{"formula": "hydrogen-terminated Si(001)-2×1 surface", "case": "reaction H* + H* → H2(g) (recombinative desorption; both atoms leave one Ge atom) with both atoms from the first of two neighbouring top atoms that aren't dimerised (GeH-H and GeH-H), slab model with a 2.36 nm² lateral cell", "xc": "ωB97M-V//r2SCAN+rVV10 with a CCSD(T) cluster correction", "remark": "not checked against measurements", "reaction energy to the separated products [eV]": 1.17, "reaction energy, final state = products on the surface before desorption [eV]": 1.34}